Computed values

At the DFT-r2SCAN level, CaTiPt2 (space group P4/mmm) shows a field gradient Vzz (Pt) of -13.7 ×10²¹ V/m² and a field gradient's asymmetry (Pt) of 0.00.
According to DFT-r2SCAN, BaPtAu3 (space group P63/mmc) has a field gradient Vzz (Au) of -37.4 ×10²¹ V/m², a field gradient's asymmetry (Au) of 0.37, a quadrupole coupling size (Au) of 495 MHz and a highest NQR line (Au) of 253 MHz.
At the DFT-r2SCAN level, ScPt2Zn (space group I4/mmm) shows a field gradient Vzz (Pt) of 11.7 ×10²¹ V/m² and a field gradient's asymmetry (Pt) of 0.00.
According to DFT-r2SCAN, Ca2Au2In3 (space group C2/m) has a field gradient Vzz (Au) of -6.89 ×10²¹ V/m² and a field gradient's asymmetry (Au) of 0.98.
At the DFT-r2SCAN level, Sc2HfIr3 (space group Cmmm) shows a field gradient Vzz (Hf) of -6.61 ×10²¹ V/m² and a field gradient's asymmetry (Hf) of 0.54.
According to DFT-r2SCAN, MoPdPt6 (space group P4/mmm) has a field gradient Vzz (Pd) of -0.71 ×10²¹ V/m².
At the r2SCAN+rVV10 level, Rb2AgAuCl6 (space group I4/mmm) shows a field gradient Vzz (Au) of -5.80 ×10²¹ V/m², a field gradient's asymmetry (Au) of 0.00, a quadrupole coupling size (Au) of 76.7 MHz and a highest NQR line (Au) of 38.3 MHz.
At the DFT-r2SCAN level, SrIr (space group P6_3/mmc) shows a field gradient Vzz (Ir) of 21.6 ×10²¹ V/m² and a field gradient's asymmetry (Ir) of 0.00.
At the DFT-r2SCAN level, ZrPd6Pt2 (space group P42/mnm) shows a field gradient Vzz (Pt) of -6.92 ×10²¹ V/m² and a field gradient's asymmetry (Pt) of 0.22.
At the DFT-r2SCAN level, SrCaAu2P2 (space group P-3m1) shows a field gradient Vzz (Au) of 53.7 ×10²¹ V/m², a field gradient's asymmetry (Au) of 0.00, a quadrupole coupling size (Au) of 711 MHz and a highest NQR line (Au) of 355 MHz.
At the DFT-r2SCAN level, Ag2CuAuF6 (space group P-1) shows a field gradient Vzz (Au) of 5.71 ×10²¹ V/m², a field gradient's asymmetry (Au) of 0.51, a quadrupole coupling size (Au) of 75.6 MHz and a highest NQR line (Au) of 39.4 MHz.
At the DFT-r2SCAN level, Ca3MgZn (space group Pm-3m) shows a field gradient Vzz (Mg) of -1.07 ×10²¹ V/m², a field gradient's asymmetry (Mg) of 0.00, a quadrupole coupling size (Mg) of 5.16 MHz, a highest NQR line (Mg) of 1.55 MHz, a field gradient Vzz (Zn) of -2.22 ×10²¹ V/m² and a field gradient's asymmetry (Zn) of 0.00.
According to DFT-r2SCAN, Ba8RhAu2Zn (space group P2/m) has a field gradient Vzz (Rh) of -0.93 ×10²¹ V/m², a field gradient's asymmetry (Rh) of 0.87, a field gradient Vzz (Au) of 3.81 ×10²¹ V/m², a field gradient's asymmetry (Au) of 0.90, a quadrupole coupling size (Au) of 50.4 MHz and a highest NQR line (Au) of 28.4 MHz.
At the DFT-r2SCAN level, NiIr2Ge4 (space group C2/m) shows a field gradient Vzz (Ir) of 14.1 ×10²¹ V/m² and a field gradient's asymmetry (Ir) of 0.52.
At the DFT-r2SCAN level, Na2YHgF8 (space group P-1) shows a field gradient Vzz (Hg) of -9.96 ×10²¹ V/m², a field gradient's asymmetry (Hg) of 0.10, a quadrupole coupling size (Hg) of 93.2 MHz and a highest NQR line (Hg) of 46.7 MHz.
At the DFT-r2SCAN level, MoRh2Pt2 (space group C2/m) shows a field gradient Vzz (Pt) of -3.31 ×10²¹ V/m² and a field gradient's asymmetry (Pt) of 0.03.
According to DFT-r2SCAN, HfZrAuC (space group R3m) has a field gradient Vzz (C) of 0.20 ×10²¹ V/m².
According to DFT-r2SCAN, Sr3Pd2Au2Ge4 (space group Immm) has a field gradient Vzz (Au) of 2.26 ×10²¹ V/m² and a field gradient's asymmetry (Au) of 0.91.
At the DFT-r2SCAN level, PtZn2In (space group P63/mmc) shows a field gradient Vzz (Pt) of -12.5 ×10²¹ V/m² and a field gradient's asymmetry (Pt) of 0.00.
According to DFT-r2SCAN, LaIr2Zn2B (space group P4/mmm) has a field gradient Vzz (Ir) of -18.6 ×10²¹ V/m² and a field gradient's asymmetry (Ir) of 0.54.
According to DFT-r2SCAN, Sc3NiIr2Al3 (space group P-62m) has a field gradient Vzz (Ir) of 25.9 ×10²¹ V/m² and a field gradient's asymmetry (Ir) of 0.00.
According to DFT-r2SCAN, IrV2S4 (space group C2/m) has a field gradient Vzz (Ir) of 8.77 ×10²¹ V/m², a field gradient's asymmetry (Ir) of 0.75, a quadrupole coupling size (Ir) of 173 MHz and a highest NQR line (Ir) of 94.4 MHz.
According to DFT-r2SCAN, Sc3IrIn2 (space group Cmmm) has a field gradient Vzz (Ir) of -7.34 ×10²¹ V/m², a field gradient's asymmetry (Ir) of 0.05, a quadrupole coupling size (Ir) of 145 MHz and a highest NQR line (Ir) of 72.4 MHz.
At the DFT-r2SCAN level, CaPdAu6 (space group P4/mmm) shows a field gradient Vzz (Pd) of 0.42 ×10²¹ V/m².
According to DFT-r2SCAN, BaPtCuSb2 (space group P4/nmm) has a field gradient Vzz (Pt) of -10.1 ×10²¹ V/m² and a field gradient's asymmetry (Pt) of 0.00.
At the r2SCAN+rVV10 level, Na2HgIn2Cl6 (space group C2/m) shows a field gradient Vzz (Hg) of -4.35 ×10²¹ V/m² and a field gradient's asymmetry (Hg) of 0.86.
According to DFT-r2SCAN, SrPt4Zn8 (space group I4/mmm) has a field gradient Vzz (Pt) of -20.1 ×10²¹ V/m² and a field gradient's asymmetry (Pt) of 0.10.
At the DFT-r2SCAN level, Ba6Ir2Au (space group P-31m) shows a field gradient Vzz (Ir) of -4.42 ×10²¹ V/m² and a field gradient's asymmetry (Ir) of 0.00.
At the DFT-r2SCAN level, Nb4Pt (space group C2/m) shows a field gradient Vzz (Pt) of 3.04 ×10²¹ V/m² and a field gradient's asymmetry (Pt) of 0.66.
According to DFT-r2SCAN, FeIr2Al8 (space group Immm) has a field gradient Vzz (Ir) of -11.8 ×10²¹ V/m², a field gradient's asymmetry (Ir) of 0.41, a quadrupole coupling size (Ir) of 232 MHz and a highest NQR line (Ir) of 119 MHz.
At the DFT-r2SCAN level, PtAu2Zn (space group P4/mmm) shows a field gradient Vzz (Pt) of -12.5 ×10²¹ V/m², a field gradient's asymmetry (Pt) of 0.00, a field gradient Vzz (Au) of 14.1 ×10²¹ V/m², a field gradient's asymmetry (Au) of 0.95, a quadrupole coupling size (Au) of 186 MHz and a highest NQR line (Au) of 106 MHz.
At the r2SCAN+rVV10 level, AuSn4Se2S (space group P2/m) shows a field gradient Vzz (Au) of -13.1 ×10²¹ V/m², a field gradient's asymmetry (Au) of 0.69, a quadrupole coupling size (Au) of 173 MHz and a highest NQR line (Au) of 93.2 MHz.